PBEsol+D3 predicts that AlGaInSb3 (P3m1, no. 156) (remark: doubtful: it includes the strain energy of another functional's geometry) has an E_f of -0.09 eV atom⁻¹.
rSCAN gives Ga10Fe2TaHf (I4/mmm, no. 139) (remark: doubtful: it includes the strain energy of another functional's geometry) an E_f of -0.16 eV atom⁻¹.
HSE06 hybrid DFT predicts that Bi2Rh2Y (Pmmn, no. 59) (remark: doubtful: it includes the strain energy of another functional's geometry) has an E_f of -0.68 eV atom⁻¹.
MACE-MPA-0 (machine-learned potential) gives Al4BaO7 (P63/m, no. 176) an E_f of -3.18 eV atom⁻¹.
HSE06 hybrid DFT predicts that SnNi2Sb (P-6m2, no. 187) (remark: doubtful: it includes the strain energy of another functional's geometry) has an E_f of -0.33 eV atom⁻¹.
DFT (PBEsol) predicts that SrTe3 (P-421m, no. 113) has an E_f of -0.81 eV atom⁻¹.
WC gives Sc2YN3 (Cmcm, no. 63) (remark: doubtful: it includes the strain energy of another functional's geometry) an E_f of -1.87 eV atom⁻¹.
r2SCAN meta-GGA gives SnGa2Mn2 (P-3m1, no. 164) an E_f of 0.01 eV atom⁻¹.
rVV10 predicts that InGeTe (R-3m, no. 166) has an E_f of -0.17 eV atom⁻¹.
DFT (PBEsol) gives Rh2OsFeLa4Si8 (Cm, no. 8) an E_f of -0.87 eV atom⁻¹.
rVV10 gives InLaCa2Se4 (P2/m, no. 10) (remark: doubtful: it includes the strain energy of another functional's geometry) an E_f of -1.66 eV atom⁻¹.
DFT (PBEsol) predicts that CuIr3In8 (Pm-3m) has an E_f of -0.11 eV atom⁻¹.